DFT results

Task: estimate the N12 result for a Hf-for-Ta substitution (Hf_{Ta}) in Si6 Ta1 Ti2 (No. 21) (1/4 substitution).
Answer: DOS near EF (about ±0.4 eV) 0.349 states/eV per atom

Q: What does rVV10 give for a Ta-for-Nb substitution (Ta_{Nb}) (site 2 of 2) in Nb2 S5 Te3 W2 (No. 156) (1/6 substitution)?
A: The DOS near EF (about ±0.4 eV) is 0.504 states/eV per atom.

Q: What does PBEsol give for Cu8 Mg3 Y1 (No. 8)?
A: The DOS near EF (about ±0.4 eV) is 0.457 states/eV per atom.

Q: What does r²SCAN give for a Sb-for-Bi substitution (Sb_{Bi}) in Bi3 Zr4 (No. 220) (1/12 substitution)?
A: The DOS near EF (about ±0.4 eV) is 0.739 states/eV per atom.

Task: estimate the r²SCAN result for a Co-for-Fe substitution (Co_{Fe}) in Fe1 Ir1 Si2 Y1 (No. 119) (1/5 substitution).
Answer: DOS near EF (about ±0.4 eV) 0.426 states/eV per atom

Q: What does LDA give for Co1 Fe1 Hf1 Si2 (No. 119)?
A: The DOS near EF (about ±0.4 eV) is 0.578 states/eV per atom.

Task: estimate the PBEsol result for a neutral Zn-on-Sn antisite defect (Zn_{Sn}) in Ru1 Sn4 Zn1 (No. 140) (24 atoms per supercell) (remark: doubtful).
Answer: DOS near EF (about ±0.4 eV) 0.236 states/eV per atom

Task: estimate the HSE06 result for a neutral Al vacancy (V_{Al}) in Al1 Cu1 Pt1 (No. 164) (36 atoms per supercell).
Answer: DOS near EF (about ±0.4 eV) 0.282 states/eV per atom